Crystal  Theory  Remark  Log10 of the rate constant in cm³ molecule⁻¹ s⁻¹ (100 °C, high-pressure limit)  Log10 of the rate constant in cm³ molecule⁻¹ s⁻¹ (200 °C, high-pressure limit)  Log10 of the rate constant in cm³ molecule⁻¹ s⁻¹ (300 °C, high-pressure limit)  Log10 of the rate constant in cm³ molecule⁻¹ s⁻¹ (400 °C, high-pressure limit)
homogeneous gas reaction WO2Cl2 + Si2H6 → WO(SiH3O)(SiH3)Cl2 (addition route)  transition-state theory with Eckart tunneling on CCSD(T)//ωB97X-D3(BJ)  not checked against measurements; may be far slower at low pressure; its basis overbinds saddles with such heavy atoms, so the barrier is probably too low  -32.1  -28.5  -26.1  -24.4